Calculated properties

| compound | system | method | remark | charge state stable throughout the bandgap of 4H-SiC [e] |
|---|---|---|---|---|
| substitutional carbon defect (C_Si) near the SiO2-on-SiC interface (4H polytype, (1-100) plane) | 2.1 Å into the 4H-SiC from interface 2, at a site bonded to 4 C | HSE06 | one site in one model; shallow levels aren't counted | 0.00 |